Computed values

* Sn3MgO4 (Amm2): r²SCAN+rVV10 distance from Sn to its farthest first-shell neighbor 2.211 angstrom
* PbCdSn2Se4 (P2/m, no. 10), -1.5% uniaxial strain along [100]: DFT (r2SCAN) distance from Sn to its farthest first-shell neighbor 3.055 angstrom
* HfSn2PtS8 (C2/m), -1.5% biaxial strain in the (100) plane: hybrid DFT (HSE06) distance from Sn to its farthest first-shell neighbor 2.569 angstrom, strain perpendicular to the (100) plane 1.194 %
* sodium tin bromide (Cmc2_1, no. 36), +0.5% biaxial strain in the (010) plane: r²SCAN+rVV10 distance from Sn to its farthest first-shell neighbor 3.284 angstrom, strain perpendicular to the (010) plane -0.464 %
* K2Li2SnTe4 (Fmm2, no. 42): DFT (r2SCAN) distance from Sn to its farthest first-shell neighbor 2.785 angstrom
* SnGe7Si4 (P1, no. 1), -0.8% biaxial strain in the (001) plane: DFT (r2SCAN) distance from Sn to its farthest first-shell neighbor 2.595 angstrom, strain perpendicular to the (001) plane 0.300 %
* Na2Li2SnO4 (C2/m, no. 12), +1.5% uniaxial strain along [100]: DFT (r2SCAN) distance from Sn to its farthest first-shell neighbor 2.142 angstrom, mean lateral strain ε_lat -0.203 %
* ordered Sn0.5Ge0.25Si0.25 (Pmm2, no. 25), +0.75% biaxial strain in the (001) plane: DFT (r2SCAN) distance from Sn to its farthest first-shell neighbor 2.779 angstrom, strain perpendicular to the (001) plane -0.614 %